First-principles data

crystal	system	theory	remark	reaction energy ΔE of the surface conversion [eV]
bare amorphous HfO2	reaction Hf* + WF6(g) → [1 W in Hf's place, with 2 F adsorbed]* + HfF4(g) at a top Hf atom (originally bonded to 5 O), 1.19 nm² cell	ωB97M-V//r2SCAN+rVV10	not checked against measurements; one patch of a glass that a learned potential made	-2.74